r2SCAN gives Os3Sb2As4 (space group P21) a bulk modulus K of 162 GPa.
r2SCAN gives Zr3NiPd2Al3 (space group P-62m, hexagonal) a bulk modulus K of 147 GPa.
r²SCAN+rVV10 gives TlBiPo2 (space group P6_3/mmc, hexagonal) a bulk modulus K of 33 GPa.
r2SCAN predicts that CsReON2 (space group Pbcm) has a bulk modulus K of 22 GPa.